amorphous InGaZnO4 of low density (4.75 g/cm³), In atom (bonded to 5 O at 2.07 to 2.27 Å), defect-free, quenched sample 3 by r²SCAN with semicore states (remark: such values missed their lab check, which had only other elements; a learned potential made the glass) → quadrupole coupling C_Q of ¹¹⁵In -235 MHz
low quartz (SiO2), Cu_Si, most stable configuration of each charge state by DD-r²SCAN (remark: not checked against measurements) → relaxation volume (charge -2, Fermi level at the valence band top) 13.4 Å³, relaxation volume (charge -2, Fermi level at the conduction band bottom) -27.9 Å³